Compound; Case; Theory; Remark; Net s spin on the atom (in its PAW sphere) [electrons]; Net p spin on the atom (in its PAW sphere) [electrons]
a-InGaZnO4 at a low density of 5.53 g/cm³; "O atom (neighbours In at 2.03 Å (which has 4 O), In at 2.07 Å (5 O), In at 2.18 Å (6 O); 3.32 Å from the defect) at an O vacancy (charge +1; the missing O was bonded to 2 In and 2 Zn; nearest metals In at 1.9 Å, In at 2.2 Å, Zn at 2.4 Å, Zn at 3.1 Å and Zn at 3.6 Å)"; LAK on r2SCAN geometries; "a learned potential made the glass; this form is never the stable one in HSE06"; 0.002; 0.047